Calculated properties

compound  symmetry  functional  computed electronic band gap [eV]
BePo  P63mc  HSE  2.38
C15H16N2  P-1  HSE  3.72
La4Ni3FeO12  P-1  HSE  0.00
CaYIn  P3m1  r²SCAN  0.00